Simulation summary

solid Re(CO)5Br, molecular crystal, space group Pnma, 4 formula units per primitive cell by rev-vdW-DF2 (remark: this method missed its lab check on differences between like compounds; probably too high, as the crystal has no thermal expansion or disorder) => entropy change on sublimation at 298 K and 1 bar 206 J/(mol K)
Ru(C5H5)(CO)2I crystal, ordered representation of a disordered molecular crystal, in space group P21/c, primitive cell containing 4 formula units by rev-vdW-DF2 (remark: this method missed its lab check on differences between like compounds; probably too high, as the crystal has no thermal expansion or disorder) => entropy change on sublimation at 298 K and 1 bar 203 J/(mol K)